Computed values

Calculations on IrAuO2 in P6_3/mmc, no. 194 with PBEsol (remark: doubtful) yield a mean electronic dielectric constant ε∞ of 13.44 and a polarization-averaged long-wavelength refractive index of 3.666.

With PBEsol, we obtain for ordered In0.25Al0.75Sb in I-42m, no. 121 (-1% biaxial strain in the (100) plane) (remark: doubtful) a mean electronic dielectric constant ε∞ of 12.93 and a polarization-averaged long-wavelength refractive index of 3.596.